methylated amorphous SiO2 (a model of SiOCH), with 2.8 Si-CH3 and 1.4 OH per nm², bis(diethylamino)silane adsorbed on a full inhibitor layer of (dimethylamino)trimethylsilane (bound by SiMe3(NMe2) + H* → SiC3H9* + C2H7N; 0.7 per nm²), 1.45 nm² cell by HSE06-D3(BJ)//r2SCAN+rVV10 (remark: not checked against measurements; one patch of a glass that a learned potential made; the slab may have a lower form) => molecular adsorption energy (negative if bound) -0.87 eV
bare monoclinic HfO2(-111), C atom (in C5H7O2; bonded to O and 2 C; one of 2 alike) of reacted acetylacetone (enol) (split into C5H7O2 (on Hf) and H (on O)), coverage 0.76 per nm² by r2SCAN+rVV10 (remark: other products may be lower) => bond length C-O 1.28 Å, shortest bond length C-C 1.40 Å, longest bond length C-C 1.50 Å, height above the adsorbate-free surface's top heavy atom 2.0 Å
polar orthorhombic (Pca21) Hf0.5Zr0.5O2 with Ce on 6.25% of the cation sites, (111) film at -2% biaxial strain, one quasi-random Hf15Zr15Ce2O64 cell by r2SCAN (remark: not checked against measurements) => theoretical band gap (counting any defect levels) 2.41 eV
scission of SiF3CH3* into SiF2CH3* and F* on Si-terminated MnP-type RhSi(011) (cell axes ordered b < a < c) by harmonic transition-state theory on RPBE//rev-vdW-DF2 => log10 of the backward rate constant in s⁻¹ (300 °C, per site at unit coverages) 0.3, log10 of the reaction probability per collision from the gas (300 °C) -14.6
am-In2O3, In atom (bonded to 4 O; 2.87 Å from the defect) at an O vacancy (charge 0; the missing O was bonded to 4 In; nearest metals In at 1.8 Å, In at 2.2 Å, In at 2.9 Å, In at 3.0 Å and In at 3.1 Å) by LAK on r2SCAN geometries (remark: such values missed their lab check, which had only other elements; a learned potential made the glass; it may ionize in a larger cell; includes a lasting rearrangement of the glass) => quadrupole coupling C_Q of ¹¹⁵In 205 MHz
gas-phase ion-pair formation e⁻ + GaMe3(C2H4) → GaMe3⁻ + C2H4⁺ + e⁻ by CCSD(T)//ωB97X-D3(BJ) (remark: not checked against measurements) => thermochemical threshold energy at 0 K 10.80 eV
H-saturated Si(100)-(2×1) dimer surface, one H per dimer atom, reaction Si-H* + HfCl4 → Si-HfCl3* + HCl (ligand exchange on a hydrogen-ended surface), lateral cell area of 1.18 nm² by transition-state theory on RPBE//r2SCAN+rVV10 (remark: not checked against measurements; the products lie above the transition state) => log10 of the rate of crossing the barrier in s⁻¹ (from the gas at 1 Torr, per free site, 100 °C) -28.6, log10 of the rate of crossing the barrier in s⁻¹ (from the gas at 1 Torr, per free site, 200 °C) -22.2, log10 of the rate of crossing the barrier in s⁻¹ (from the gas at 1 Torr, per free site, 300 °C) -17.9, log10 of the rate of crossing the barrier in s⁻¹ (from the gas at 1 Torr, per free site, 400 °C) -14.9
gas-phase dissociative ionization e⁻ + PPhCl2 → PCl2⁺ + Ph + 2 e⁻ by r2SCAN-D4//ωB97X-D3(BJ) (remark: not checked against measurements) => thermochemical threshold energy at 0 K 11.79 eV
gas-phase reaction Mo(NtBu)2(OiPr)2 → Mo(NtBu)2(OiPr) + OiPr by PBE0-D3(BJ) (remark: not checked against measurements) => bond dissociation enthalpy at 298 K 378.0 kJ/mol, reaction entropy at 298 K and 1 bar 212 J/(mol K)
isolated Ir adatom on Ti(0001) under 3% biaxial tensile strain by PBEsol => distance to the nearest Ti atom (at its lowest site) 2.37 Å, height above the clean surface's outermost atom (at its lowest site) 1.61 Å, magnitude of its Hirshfeld spin moment (at its lowest site) 0.00 μB
niobium disilicide (P6_222, No. 180), native silicon interstitial (Si_i) by RPBE (remark: the same calculation in r2SCAN missed its lab check on diffusion in compounds) => migration barrier (in the basal plane) 0.48 eV, activation energy of diffusion, formation plus migration (in the basal plane, stoichiometric crystal at 300 °C) 3.69 eV, migration barrier (along c) 0.48 eV, activation energy of diffusion, formation plus migration (along c, stoichiometric crystal at 300 °C) 3.69 eV
amorphous multicomponent oxide with In, Ga and Zn cations in a mole ratio of 5:1:3, In atom (bonded to 5 O at 2.08 to 2.24 Å) (the lower in coupling of 2 such), quenched structure 2, no defects by LAK on r2SCAN geometries (remark: such values missed their lab check, which had only other elements; a learned potential made the glass; the sign means little, as η is near 1) => quadrupole coupling C_Q of ¹¹⁵In -270 MHz